DFT results

formula	space group	case	method	remark	result
Ti2TaVSi8	C222	-	PET-MAD-S 1.6 (machine-learned potential)	-	V/N 13.6 Å³/atom
SnPbSSe	Pmc21	-	LDA	-	formation energy per atom -0.54 eV per atom
Mo2ReS5Se	-	sheet, +2% uniaxial strain along a shortest lattice vector	WC	doubtful	WF 4.40 eV
V2CuS4	Fd-3m	under 6 GPa	vdW-DF-cx	-	net magnetic moment μ 0.00 μ_B/atom
Na2HCl	R-3m	(10-10)-plane biaxial strain: +1%, cell clamped out of plane	PBE	without LO-TO splitting	highest-frequency Γ mode without LO–TO splitting 637 cm⁻¹
CuAu2	P-3m1	+1.5% (0001) biaxial strain	EAM (force field)	-	V/N 15.1 Å³/atom
gold	Im-3m	-	PBE	-	mean Fermi velocity ⟨vF⟩ 13.99 10⁵ m/s; elastic constant C11 136.4 GPa; elastic constant C12 146.6 GPa; elastic constant C44 60.20 GPa
GaHO2	-	2D sheet	PBE	-	calculated Eg^dir 2.776 eV